DFT results

Formula & Case & Theory & Remark & Shortest bond from adsorbate Br to surface H [Å] & Largest change in Br-Br bond length on adsorption [Å] \\
\hline
Br$_2$/Si(100)-(2×1)-H (one H bonded to each dimer atom) & coverage 0.85 per nm², intact & r2SCAN+rVV10 & at best metastable, as a reacted form is lower in r2SCAN+rVV10 & 2.09 & 0.070 \\